Simulation summary

Formula  Case  Method  Remark  Initial-state chemical shift of the Zn 1s binding energy from its mean in the defect-free film [eV]  Initial-state ΔBE(Zn 1s) vs. the same atom without the defect [eV]
amorphous InGaZnO4 of low density (5.24 g/cm³)  Zn atom (bonded to 4 O; 3.35 Å from the defect) at an O vacancy holding one H (charge +1; as H on metal; the missing O was bonded to 1 In, 1 Ga and 1 Zn; nearest metals Ga at 1.5 Å, Zn at 2.4 Å, In at 3.3 Å, Zn at 3.4 Å and Zn at 3.4 Å)  r2SCAN  not checked against measurements; a learned potential made the glass; without the cell's charged background, about 0.2 eV higher per unit of positive charge; with the core hole its sign may differ  0.34  0.28